Simulation summary

Crystal; Symmetry; System; Method; Result
RbSr3AsSe2; P4/mmm; (001) biaxial strain, ε = -3%; r2SCAN+rVV10; density of states within about 0.2 eV of the Fermi level 0.198 states/eV per atom
Cs2ScAgCl6; P4/mmm; P4/mmm atomic arrangement with 33% mixed pairs; vdW-DF-C09; energy relative to the Fm-3m order 68.66 meV/atom